First-principles data

Within LDA, TiSi2C3 (I-4m2) is found to have an atomic volume of 11 Å^3/atom.

Within GW (G0W0@PBE), NaCl-type HfC is found to have a theoretical bandgap energy of 0.0 eV.